DFT results

DFT-r2SCAN predicts that Cr at the [-111] Σ13 (431) symmetric tilt grain boundary in bcc Mo (substitutional at the most open Mo site, one solute per 1.01 nm²) (remark: this method missed its lab check) has an impurity segregation energy with respect to the substitutional position in bulk Mo (negative = attractive) of 0.11 eV.